Computed values

Compound	Space group	Functional	Reflectivity at 450 nm [%]	Reflectivity at 550 nm [%]	Reflectivity at 633 nm [%]	Reflectivity at 650 nm [%]
TaCoIr	P6_3/mmc, No. 194	r2SCAN	53	52	57	57
TiIr	Amm2, No. 38	r2SCAN	53	54	54	55
LiNbOsAl	F-43m, No. 216	r2SCAN	43	49	48	49
Sr2Au4Ga3Si	P-4m2, No. 115	r2SCAN	65	66	66	67
Ca2InBiN	P4/mmm	r2SCAN	56	51	51	50
Zr3Ni4Ge2Si2	Immm, No. 71	r2SCAN	47	50	49	48
La2Y2Si2O	I4/mmm, No. 139	r2SCAN	40	41	45	45
TiV5Mn4	P4/mmm, No. 123	r2SCAN	50	48	48	49
ZrIrPtIn	I-4m2, No. 119	r2SCAN	55	55	55	55
Sc2Ir3In	P-3m1, No. 164	r2SCAN	38	51	57	58
La3Mg3Ir2In	P-62m, No. 189	r2SCAN	57	56	58	59
Ag2HgGeTe2Se2	Fmm2, No. 42	r²SCAN+rVV10	30	27	33	33
ordered PdGe0.5Si0.5	P2_1/m, No. 11	r2SCAN	53	52	50	50
CaRh6Ge3Si	P-6m2, No. 187	r2SCAN	49	54	55	55
Li4MgGa	P6/mmm, No. 191	r2SCAN	53	64	70	72
Y6RhP2S3	C2/m, No. 12	r2SCAN	30	31	30	29